| crystal | case | theory | remark | IP [eV] |
|---|---|---|---|---|
| ZnSnO$_{3}$ | 2D sheet, 180°-twisted bilayer with O directly above non-interfacial O | HSE12s | doubtful | 6.53 |
| PbAt$_{2}$ | 2D sheet, bilayer, 0° twist, At over deeper-lying At | r2SCAN+rVV10 | - | 6.01 |
| BSe | sheet, two layers, turned 180°, Se over B | MS-B86bl | - | 5.48 |
| MgSnSi$_{2}$O$_{6}$ | 2D sheet, bilayer, parallel stacking, Sn over Si | r2SCAN+D3(BJ) | doubtful | 3.77 |
| Te$_{2}$Se | 2D sheet, bilayer, one layer rotated by 180°, Te directly above Te | r2SCAN+rVV10 | doubtful | 5.82 |
| CrSCl | sheet | LAK | doubtful | 7.20 |
| NbS$_{2}$H | 2D sheet, two monolayers in the same orientation, sulfur above sulfur | rev-vdW-DF2 | - | 6.60 |
| SiS$_{2}$ | 2D sheet, bilayer, one layer rotated by 180°, S directly above S | r2SCAN+D3(BJ) | - | 6.73 |
| GaSe | sheet, two layers, parallel, Se over Se | DFT-LDA | - | 5.76 |
| SnHgSe$_{2}$ | 2D sheet | HISS | doubtful | 5.28 |
| Ag2BrI | sheet, two layers, parallel, I over a hollow | DFT-LDA | doubtful | 6.24 |
| SrH$_{2}$S$_{2}$ | 2D sheet, two monolayers stacked with a 180° twist, hydrogen above sulfur | rVV10 | - | 5.33 |
| SiP | 2D sheet, two monolayers stacked with a 180° twist, phosphorus over hollow sites | HSE06+D3 | - | 6.01 |
| Ge2SeTe | sheet | mTASK | doubtful | 4.00 |
| Sc$_{2}$Se$_{3}$ | 2D sheet, bilayer, parallel stacking, Se over Sc | WC | - | 6.30 |
| In2SeS | sheet, two layers, parallel, S over In | r2SCAN+D3(BJ) | doubtful | 5.96 |
| Te$_{2}$As$_{2}$S | 2D sheet, bilayer, parallel stacking, Te over As | sX-LDA | - | 5.24 |
| VSe$_{2}$H | 2D sheet | HSE06+D3 | - | 6.33 |
| GeP | 2D sheet, bilayer, parallel stacking, P over Ge | rVV10 | - | 5.31 |
| Po$_{2}$Bi$_{2}$S | 2D sheet, bilayer, one layer rotated by 180°, Po directly above Po | PBEsol+D3 | - | 4.77 |
| Mg$_{2}$Ga$_{2}$S$_{5}$ | 2D sheet, bilayer, parallel stacking, S over Ga | MS0 | - | 5.78 |
| ordered Sn$_{0.5}$Ge$_{0.5}$Te | 2D sheet | HSE06 hybrid DFT | doubtful | 5.06 |
| InGaSSe$_{2}$ | 2D sheet | rev-vdW-DF2 | doubtful | 4.95 |
| InGaSe2 | sheet, two layers, turned 180°, Se over Se | r2SCAN+D3(BJ) | doubtful | 5.70 |
| NiO$_{2}$ | 2D sheet, bilayer, parallel stacking, O over Ni | rVV10 | - | 8.16 |
| PbZnSe2 | sheet | rev-vdW-DF2 | doubtful | 3.47 |
| Sb$_{2}$S$_{2}$Te | 2D sheet, bilayer, parallel stacking, S over Te | DFT-LDA | - | 6.04 |
| Po$_{3}$Bi$_{2}$ | 2D sheet, two monolayers in the same orientation, polonium above polonium | r2SCAN+D3(BJ) | - | 4.81 |
| Pb$_{2}$Bi$_{2}$S$_{5}$ | 2D sheet, bilayer, parallel stacking, S over Bi | r2SCAN+rVV10 | - | 6.30 |
| GaAlSeS | 2D sheet, two monolayers stacked with a 180° twist, selenium above sulfur | rVV10 | doubtful | 5.18 |
| SnAt$_{2}$ | 2D sheet, bilayer, parallel stacking, At over Sn | DFT-LDA | - | 5.46 |
| HfSSe | 2D sheet, two monolayers stacked with a 180° twist, selenium above hafnium | rev-vdW-DF2 | doubtful | 5.95 |